Calculated properties

Q: What does transition-state theory on r²SCAN+rVV10 give for the reaction O-[C3H9Si]* + MoOF4 → O-MoOF3* + [C3H9Si]F at a full inhibitor layer of (dimethylamino)trimethylsilane (bound by SiMe3(NMe2) + H* → SiC3H9* + C2H7N; 2.7 per nm²), less one molecule per cell, on a-Al2O3 with an OH site density of 7.2 sites/nm² (supercell area 1.11 nm², p_gas = 10 Pa) (remark: not checked against measurements; an unconfirmed saddle; one patch of a glass that a learned potential made; the slab has a lower form; with estimated vibrations)?
A: The log10 of the net rate per site in s⁻¹, ignoring competing reactions (250 °C) is 2.0, the log10 of the net rate per site in s⁻¹, ignoring competing reactions (400 °C) is 1.8 and the log10 of the net rate per site in s⁻¹, ignoring competing reactions (550 °C) is 1.3.

Q: What does TASK on r²SCAN geometries give for In2O3 (Ia-3) with Ga on 1.56% of the In sites (4.8×10²⁰ cm⁻³) (periodic array of neutral dopants, site beside 6 O, at the undoped r2SCAN lattice, site symmetry -3, no spin-orbit coupling) (remark: not checked against measurements; another form is close in energy, and other methods may prefer it)?
A: The dopant scattering potential for electrons (rms matrix element times cell volume, between states 0.54 Å⁻¹ apart and 0.99 eV from the band edge) is 14 eV Å³.

Q: What does ωB97M-V//ωB97X-D3(BJ) give for gaseous BH2Br (name: bromoborane)?
A: The Br 4p share of the orbital emptied by vertical ionization is 83 %, the H 1s share of the orbital emptied by vertical ionization is 14 % and the root-mean-square radius of the orbital emptied by vertical ionization is 1.6 Å.

Task: estimate the DFT-HSE06 result for interstitial O in amorphous In-Ga-Zn oxide (In:Ga:Zn = 1:3:6) (at a site where it rests at charge 0 as a peroxide ion, with O bonded to Ga at 1.92 Å, Zn at 2.13 Å, Zn at 2.19 Å, and O bonded to Zn at 2.08 Å, Ga at 2.08 Å) (remark: a learned potential made the glass; not checked against measurements, and a related check on crystals missed; a single hole may be bound too weakly; one site in one model; includes a lasting rearrangement of the glass; a lower form of another sort isn't counted).
Answer: transition level below conduction band (-1/-2) 1.81 eV and transition level above valence band (-1/-2) 0.77 eV

Task: estimate the transition-state theory on HSE06-D3(BJ)//r²SCAN+rVV10 result for the etch step (*Ge)(*Si)SiF2 + HF(g) → (*Si)SiF3 + *GeH (HF breaking the Si-Ge back bond; once the site has reacted with 1 F2) on Si0.5Ge0.5(100)-(2×1), with one F on each dimer atom (Si site starting with two Si–F bonds (1.59, 1.59 Å), one Si–Si bond (2.34 Å) and one Si–Ge bond (2.38 Å), 1.22 nm² periodic cell) (remark: r2SCAN+rVV10 missed its lab check on barriers; one random arrangement of the alloy).
Answer: log10 of the rate of crossing the barrier in s⁻¹ (from the gas at 1 Torr, per free site, 25 °C) -16.0, log10 of the rate of crossing the barrier in s⁻¹ (from the gas at 1 Torr, per free site, 250 °C) -8.2, log10 of the rate of crossing the barrier in s⁻¹ (from the gas at 1 Torr, per free site, 600 °C) -3.9, log10 of the rate constant of crossing the barrier in s⁻¹ (from the adsorbed state, 25 °C) -12.4, log10 of the rate constant of crossing the barrier in s⁻¹ (from the adsorbed state, 250 °C) -2.0 and log10 of the rate constant of crossing the barrier in s⁻¹ (from the adsorbed state, 600 °C) 3.6

Q: What does DFT-r2SCAN give for tantalum on the aluminum site in alpha-AlF3 (R-3c) (remark: the spin is unsure)?
A: The unpaired electrons (charge +2) is 0.0, the unpaired electrons (charge +1) is 1, the unpaired electrons (charge 0) is 2, the unpaired electrons (charge -1) is 1, the unpaired electrons (charge -2) is 2 and the local moment on the Ta atom (charge +1, in its PAW sphere) is 0.79 μB.

Q: What does transition-state theory on r²SCAN+rVV10 give for the ligand transfer F* + SiCl2(CH3)2 → Cl* + SiFCl(CH3)2, which hands Cl to a top Ga atom (originally bonded to 5 F) on GaF3(01-12) at its fivefold site (surface unit cell of 2.01 nm²) (remark: this method missed its lab check on barriers)?
A: The log10 of the rate constant of crossing the barrier in s⁻¹ (from the adsorbed state, 150 °C) is 7.0, the log10 of the rate constant of crossing the barrier in s⁻¹ (from the adsorbed state, 250 °C) is 8.0 and the log10 of the rate constant of crossing the barrier in s⁻¹ (from the adsorbed state, 350 °C) is 8.7.

Q: What does DFT-HSE06 give for interstitial O in amorphous InGaZnO4 of low density (5.53 g/cm³) (at a site where it rests at charge 0 as a peroxide ion, with O bonded to Zn at 1.98 Å, In at 2.17 Å, and O bonded to Ga at 1.99 Å, Zn at 2.05 Å, In at 2.57 Å) (remark: a learned potential made the glass; not checked against measurements, and a related check on crystals missed; one site in one model)?
A: The transition level above valence band (0/-2) is 1.79 eV.

Task: estimate the r²SCAN + Boltzmann transport with a constant mean free path result for CsRu2As2 (I4/mmm) (r2SCAN structure) (remark: this method missed its lab check; so anisotropic that a polycrystal's value can lie far from the mean).
Answer: apparent carrier density from the size of the mean Hall coefficient at 295 K 1.46 ×10²² cm⁻³ and Hall mobility at 295 K per nm of mean free path 1.98 cm²/(V s)

Q: What does HSE06 ΔSCF on r²SCAN+rVV10 geometries give for an O atom (in Cl4HOSi2; bonded to H and Si; accepting an H bond from O, donating an H bond to O) of the adsorbed product of the step O-Si(SiCl3)Cl2* + H2O → O-Si(SiCl3)Cl(OH)* + HCl (earlier: Si2Cl6 binds at O-H and loses Cl as HCl; SiCl3 = trichlorosilyl) on α-cristobalite SiO2(101) slab with single (Q3) silanols at a coverage of 4.9 nm⁻² (θ = 0.61 nm⁻²) (remark: its lab check passed, but had no case like this; the product may have lower forms)?
A: The core-level O 1s binding energy (from the vacuum level of the adsorbate-free surface, calibrated to one measured line) is 538.47 eV and the core-level O 1s binding-energy shift (relative to the substrate's own line) is 0.52 eV.

Task: estimate the r²SCAN+rVV10 result for anatase TiO2 (stress-free, space group I41/amd, the ideal anatase cell's axes a ≤ b).
Answer: lattice constant a 3.775 Å, lattice constant b 3.775 Å, lattice constant c 9.528 Å and volume per formula unit 33.94 Å³

Task: estimate the B2GP-PLYP-D3(BJ)//ωB97X-D3(BJ) result for the gas-phase dissociative ionization e⁻ + MoCl4(NEtMe) → MoCl3(NEtMe)⁺ + Cl + 2 e⁻ (remark: not checked against measurements; spin-contaminated).
Answer: thermochemical threshold energy at 0 K 9.90 eV

Q: What does r²SCAN+rVV10 give for an O atom (bonded to N, and to Mo of the surface) of intact adsorbed NO on Mo(110), with half a layer of O in threefold hollows (2×1) (coverage 0.89 per nm²) (remark: a bond of the surface opens)?
A: The bond length O-N is 1.36 Å, the bond length O-Mo (to the surface) is 2.02 Å and the height above the adsorbate-free surface's top heavy atom is 0.8 Å.

Q: What does transition-state theory on rev-vdW-DF2//r²SCAN+rVV10 give for dimethylbis(methylcyclopentadienyl)hafnium adsorbed on a full inhibitor layer of acetic acid (bound by AcOH + OH* → C2H3O2* + H2O; 6.7 per nm²) on amorphous HfO2 with 6.7 OH per nm² (1.19 nm² cell, gas at 10 Pa) (remark: not checked against measurements; one patch of a glass that a learned potential made; with estimated vibrations)?
A: The log10 of the equilibrium fractional coverage by the intact molecule, ignoring reactions (250 °C) is -8.3.

Task: estimate the r²SCAN with HSE06 band edges result for tungsten in an interstitial position in cubic BAs (F-43m) (remark: a lower state may be missing; such peaks were too low in GaN).
Answer: emission peak if radiative (electron capture at charge +1) 0.98 eV

Task: estimate the r²SCAN-D4//ωB97X-D3(BJ) result for gaseous RhCp(CO)(py) (name: carbonyl(cyclopentadienyl)(pyridine)rhodium) (remark: not checked against measurements).
Answer: vertical ionization energy 6.14 eV, adiabatic ionization energy 6.01 eV, vertical electron affinity 0.20 eV, adiabatic electron affinity 0.55 eV and anion vertical detachment energy 0.61 eV

Q: What does DD-RSH-CAM give for silicon on the oxygen site in rhombohedral TiZrPb2O6 (R3m) (occupying the 9b position, with site-to-neighbor distances to 1 Ti and 1 Zr averaging 2.05 Å) (remark: a further charge may be stable)?
A: The highest stable charge is 4 e and the lowest stable charge is -2 e.

Task: estimate the r²SCAN + one-dimensional multiphonon theory with HSE06 coupling result for platinum on the gallium site in GaN (overall spin moment 3 μB when the defect charge is 0, 2 μB when it is -1) (remark: the carrier changes its orbital on the way; other routes probably dominate; such values missed their lab check badly, and real capture can be far faster).
Answer: direct multiphonon capture cross-section at 300 K (hole capture at charge -1) 5.1e-24 cm²

Q: What does transition-state theory on ωB97M-V//PBE0-D3(BJ) give for the gas-phase reaction ReF6 + H2O → ReF5(OH) + HF (remark: not checked against measurements; spin-orbit coupling is treated only roughly; the barrier from the reactants' complex may be much higher)?
A: The log10 of the rate per molecule in s⁻¹ under 100 Pa of the co-reactant (200 °C) is -4.6, the log10 of the rate per molecule in s⁻¹ under 100 Pa of the co-reactant (300 °C) is -3.4 and the log10 of the rate per molecule in s⁻¹ under 100 Pa of the co-reactant (400 °C) is -2.5.

Q: What does DD-r²SCAN give for fluorine in an interstitial position in monoclinic ZrO2 (net magnetization 1 μB (q = 0), 0 μB (q = -1), metastable geometry for q = 0) (remark: the host also self-traps holes; such values missed their lab check)?
A: The vertical emission energy if radiative (hole capture at charge -1) is 0.20 eV and the vertical photoionization energy (hole release from charge 0) is 3.32 eV.

Q: What does scalar-relativistic CCSD(T) give for a single gas-phase pair of neutral Kr and Bi atoms (b = 0 trajectory on the lowest electronic state found, as a function of relative translational energy) (remark: not checked against measurements)?
A: The distance of closest approach (at 300 eV) is 0.986 Å, the distance of closest approach (at 1000 eV) is 0.728 Å and the distance of closest approach (at 3000 eV) is 0.527 Å.

Q: What does HSE06 on r²SCAN geometries give for InGaZnO4 (R3m) with Ce on 25% of the In sites (3.1×10²¹ cm⁻³) (crystal with Ga and Zn in separate layers, periodic array of neutral dopants, at the undoped r2SCAN lattice, no spin-orbit coupling) (remark: not checked against measurements)?
A: The shift of the valence band edge on doping (aligned at the host's cores) is -0.020 eV, the spectral weight kept by the valence band edge is 94 %, the share of the valence band edge on Ce is 0.6 %, the spin splitting of the valence band edge (minority minus majority) is 0.002 eV, the shift of the conduction band edge on doping (aligned at the host's cores) is 0.342 eV and the spectral weight kept by the conduction band edge is 88 %.

Task: estimate the DFT-r2SCAN result for monoclinic BaSb2 (P2_1/m) (r2SCAN-relaxed structure, b < a < c) (remark: without dispersion, so weakly bound layers or chains may lie too far apart; its Fermi surface is small, so slight doping could change this greatly).
Answer: product ρλ of resistivity and mean free path (constant mean free path, from the conductivity's mean over directions) 282 ×10⁻¹⁶ Ω m²

Q: What does PBEsol on r²SCAN+rVV10 geometries give for the SrVO3(001)/Pca2_1-ZrO2(001)/SrVO3(001) heterostructure in short circuit with SrO electrode termination at both interfaces (8 cation planes thick, cubic perovskite SrVO3 strained to fit the film, abrupt single-domain model, polarization counted from cubic fluorite) (remark: not checked against measurements; the electrode is strained by up to 6.3%; sensitive to spin)?
A: The out-of-plane electric field in the film (negative if it opposes the polarization) is 1.2 MV/cm.

Q: What does r²SCAN+rVV10 give for CO2 adsorbed on H-terminated 4H-SiC(0001), with one H on each top Si atom (molecularly adsorbed at 1.02 per nm²)?
A: The shortest nonbonded distance from adsorbate C to surface H is 2.86 Å and the largest change in C-O bond length on adsorption is 0.001 Å.

Task: estimate the ωB97X-D3(BJ) result for gaseous Mo(Me-amd)2 (name: bis(N,N'-dimethylacetamidinato)molybdenum).
Answer: zero-point energy 7.156 eV

Task: estimate the scalar-relativistic MP2 result for a single gas-phase pair of neutral Se and Sr atoms (b = 0 trajectory on the lowest electronic state found, as a function of relative translational energy) (remark: not checked against measurements).
Answer: distance of closest approach (at 1 eV) 1.990 Å, distance of closest approach (at 3 eV) 1.902 Å, distance of closest approach (at 10 eV) 1.711 Å, distance of closest approach (at 100 eV) 1.134 Å, distance of closest approach (at 300 eV) 0.861 Å and distance of closest approach (at 1000 eV) 0.621 Å

Task: estimate the PBE0-D3(BJ)//ωB97X-D3(BJ) result for the gas-phase reaction Si(OCH3)3(CH2CH2CH3) + Si(OH)(NH2)3 → Si(NH2)3(OSi(OCH3)2(CH2CH2CH3)) + CH3OH (second reactant: a molecular model of a silanol on nitride; surface modeled: silicon nitride) (remark: not checked against measurements).
Answer: activation enthalpy at 298 K (from separated reactants, singlet path) 66.0 kJ/mol

Task: estimate the r²SCAN+rVV10 result for the reaction C5H7O2* + H2O → Hacac + OH* at a full inhibitor layer of acetylacetone (enol) (bound by Hacac + OH* → C5H7O2* + H2O; 2.8 per nm²) on OH-covered Cu2O(100) (5.6 bridging OH per nm²), a model for native Cu oxide (1.43 nm² surface unit cell) (remark: the saddle covers only part of the step; the top comes before the co-reactant splits).
Answer: zero-point correction to the transition-state energy (relative to the separated reactants) 0.07 eV

Task: estimate the HSE06 on r²SCAN geometries result for an O atom (bonded to 2 In and 1 Ga; 2.35 Å from the defect) at an O vacancy holding two H (charge +2; as one H on metal and a hydroxyl; the missing O was bonded to 1 In, 1 Ga and 2 Zn; nearest metals In at 1.8 Å, Zn at 2.0 Å, Zn at 2.2 Å, Ga at 2.4 Å and Zn at 3.6 Å) in amorphous mixed oxide of indium, gallium and zinc in the atomic proportions 2:1:1 (remark: such values missed their lab check; a learned potential made the glass).
Answer: quadrupole coupling C_Q of ¹⁷O -5.39 MHz

Q: What does ωB97M-V//ωB97X-D3(BJ) give for an intermediate species in the gas-phase formation of Zr(SiCl2F)F3 from ZrF4 and SiCl2 via insertion (on the singlet surface, new bonds made with the old ones still present) (remark: not checked against measurements)?
A: The enthalpy at 298 K relative to the separated reactants is -97.6 kJ/mol.

Task: estimate the scalar-relativistic r²SCAN result for an isolated pair of neutral Br and Bi atoms (lowest electronic state found).
Answer: highest occupied orbital energy (0.8 Å apart) -3.23 eV, highest occupied orbital energy (0.9 Å apart) -3.18 eV, highest occupied orbital energy (1 Å apart) -3.27 eV, highest occupied orbital energy (1.1 Å apart) -3.42 eV, highest occupied orbital energy (1.2 Å apart) -3.56 eV and highest occupied orbital energy (1.3 Å apart) -3.68 eV